Computed values

## indium(III) phosphide (InP), substitutional I impurity at the P site, charge state +2
r²SCAN results
on-site force constant of I (in any direction): 3.8 eV/Å²

## 4H-carborundum, substitutional I impurity at the C site, 4H, C(h) site, q = +3
HSE06 results
remark: from a small supercell, whose images affect the defect strongly
on-site force constant of I (softest direction): 20.5 eV/Å²
on-site force constant of I (intermediate direction): 20.8 eV/Å²
on-site force constant of I (stiffest direction): 20.8 eV/Å²